Computed values

Formula  Symmetry  Case  Functional  Work function [eV]  experimental value
α-MoSi2  I4/mmm  (001) surface, 3.9 Å film  GGA-PBEsol  4.43  MoSi2 (I4/mmm): work function 4.73 eV